Calculated properties

Q: What does HSE06 ΔSCF on r²SCAN geometries give for an O atom (of a hydroxyl; neighbours Ga at 1.94 Å (which has 6 O), Ga at 2.07 Å (5 O), Zn at 2.50 Å (5 O); H at 0.972 Å; 0.97 Å from the defect) at interstitial H (charge -1; as a hydroxyl; nearest metals Ga at 2.4 Å, Ga at 2.5 Å, Zn at 2.5 Å, Ga at 2.6 Å and In at 2.7 Å) in amorphous InGaZnO4 (cooled at 3 K/ps) (remark: a learned potential made the glass; metals trap two of the electrons, and in HSE06 such forms are almost never as stable as charge +1; includes a lasting rearrangement of the glass; without the cell's charged background, about 0.2 eV higher per unit of positive charge)?
A: The core-level O 1s binding-energy shift (relative to its element's mean in the defect-free film) is 0.97 eV.